Q: What does hybrid DFT (HSE06) give for Hg2Zn2S2TeSe in No. 8?
A: The mass per unit volume is 6.463 g/cm^3, the mean nearest-neighbor separation is 2.496 Å, the a-axis length is 15.31 Å, the b is 4.157 Å, the cell length c is 7.276 Å and the cell angle beta (conventional cell) is 117.0 deg.

Task: estimate the hybrid DFT (HSE06) result for the (110) surface of TiNbWAl in No. 99 (6.9 Å film) (remark: doubtful: it includes the strain energy of another functional's geometry).
Answer: surface formation energy 2.5 J/m²

Q: What does r2SCAN+D3(BJ) give for a sheet of As2S2Se in P21/c (1 layer)?
A: The cleavage energy Ecl is 0.3 J/m².

Task: estimate the DFT (r2SCAN) result for Zr4CoNi in No. 97.
Answer: DOS within ~0.2 eV of EF 1.134 states/eV per atom

Q: What does HSE12 give for the neutral yttrium vacancy (VY) in Y2Fe3Al in No. 166 (24-atom cell)?
A: The DOS within ~0.4 eV of EF is 0.477 states/eV per atom, the spin polarisation in the vicinity of the Fermi level is -19.61 % and the largest atomic spin magnetic moment is 3.254 μB.

Task: estimate the PET-OMAD-S (machine-learned potential) result for La4AgAuSi4 in No. 8.
Answer: bulk modulus B0 70 GPa

Task: estimate the DFT (PBEsol) result for the (11-20) surface of Ti2RhC in No. 166 (7.4 Å film).
Answer: vacuum work function 3.6 eV

Q: What does r2SCAN+SOC give for a neutral Al vacancy (site 2 of 4) in Ca3LaAl8 in R3m (48-atom cell)?
A: The DOS within ~0.4 eV of EF is 0.483 states/eV per atom.

Q: What does MACE-MPA-0 (machine-learned potential) give for the (110) surface of Ca2PtAu in No. 123 (5.0 Å film)?
A: The surface formation energy is 0.6 J/m².

Task: estimate the DFT (PBEsol) result for a barium substitutional on rubidium (BaRb) (site 1 of 2) in hexagonal rubidium hexafluorogermanate in No. 186 (1 in 8) (remark: doubtful: the cell isn't fully relaxed).
Answer: energy of substitution -0.5 eV

Task: estimate the SOGGA result for ScTaO4 in Pmn21.
Answer: theoretical widest band gap in the vicinity of the Fermi level 4.063 eV and theoretical highest occupied to lowest unoccupied eigenvalue gap 4.063 eV

Task: estimate the DFT (r2SCAN) result for GaAl4N5 in No. 82.
Answer: theoretical bandgap energy 4.0 eV

Task: estimate the DFT (r2SCAN) result for FeB-type zirconium monogermanide.
Answer: cell volume per atom 19 Å^3/atom

Task: estimate the hybrid DFT (HSE06) result for the (111) surface of Nb2Ru6B in No. 225 (4.5 Å film) (remark: doubtful: it includes the strain energy of another functional's geometry).
Answer: surface formation energy 2.9 J/m²

Q: What does DFT (r2SCAN) give for the (10-10) surface of MgTiN2 in No. 166 (5.2 Å film)?
A: The mean nearest-neighbor separation is 1.884 Å, the slab thickness d between the centres of the outermost atoms is 6.006 Å and the shortest interatomic distance d_min is 1.738 Å.

Q: What does HISS give for the (010) surface of Pt4Pd3 in Immm (7.8 Å film)?
A: The DOS within ~0.2 eV of EF is 0.933 states/eV per atom.

Task: estimate the mBEEF result for the (10-10) surface of ScOsGe in P-62m (18.0 Å film).
Answer: DOS within ~0.2 eV of EF 0.379 states/eV per atom

Q: What does GAM give for Y2Sc2Ag7Hg in No. 1?
A: The DOS within ~0.4 eV of EF is 0.471 states/eV per atom.

Task: estimate the DFT (r2SCAN) result for a zirconium substitutional on zinc (ZrZn) in ilmenite-type zinc metastannate in No. 148 (1 in 8).
Answer: energy of substitution -3.3 eV

Task: estimate the BEEF-vdW result for the (001) surface of Fe3Co2Ni7 in No. 5 (6.0 Å film).
Answer: magnetization M 1.4 Bohr magnetons per atom

Task: estimate the optB88-vdW result for the neutral gold vacancy (VAu) (next to 3 Au, 3 In and 5 Ni) in PdNi3Au3In3 in No. 156 (30-atom cell, from the pure elements) (remark: doubtful: it includes the strain energy of another functional's geometry).
Answer: formation energy 1.4 eV

Q: What does DFT (r2SCAN) give for layered LiMoO2 in R-3m?
A: The DOS within ~0.2 eV of EF is 0.237 states/eV per atom and the avg. Fermi velocity vF is 6.726 10⁵ m/s.

Task: estimate the vdW-DF3-opt1 result for Br substituting for C (4-fold site) in Al8C3N4 in R-3m (1 in 9).
Answer: DOS within ~0.4 eV of EF 0.146 states/eV per atom

Q: What does HISS give for the (100) surface of La3Fe2N3P2 in No. 139 (5.6 Å film)?
A: The theoretical bandgap energy is 0.0 eV.

Q: What does DFT (PBEsol) give for the (10-10) surface of Ta4W5 in No. 164 (15.7 Å film)?
A: The vacuum work function is 4.2 eV.

Task: estimate the hybrid DFT (HSE06) result for the (010) surface of ZnBi2O4 in No. 12 (6.8 Å film).
Answer: theoretical minimum direct band gap 3.531 eV

Q: What does optPBE-vdW give for a neutral boron-on-nitrogen antisite (BN) (next to 1 B) in GaAl6BN8 in No. 216 (32-atom cell)?
A: The theoretical highest occupied to lowest unoccupied eigenvalue gap is 0.000 eV.

Task: estimate the DFT (PBEsol) result for the (10-10) surface of Ti2InN in P63/mmc (13.2 Å film).
Answer: theoretical bandgap energy 0.0 eV
When bulk Ti2InN (Cr2AlC type, P63/mmc) is measured, the band gap is 0 eV (a metal, no gap).

Q: What does hybrid DFT (HSE06) give for an antimony substitutional on arsenic (SbAs) in Al2PAs in No. 166 (12.5% Sb)?
A: The DOS within ~0.4 eV of EF is 0.238 states/eV per atom.

Task: estimate the r2SCAN+D3(BJ) result for PtNiS4 in No. 2.
Answer: bulk modulus B0 51 GPa

Task: estimate the PET-OMat-S (machine-learned potential) result for Cr2GaC (chromium gallium carbide) in No. 160 (remark: without LO-TO splitting).
Answer: ω_max(Γ) 673 cm^-1

Q: What does hybrid DFT (HSE06) give for RuTlF6 in No. 166?
A: The average electron effective mass is 2.32 m_0.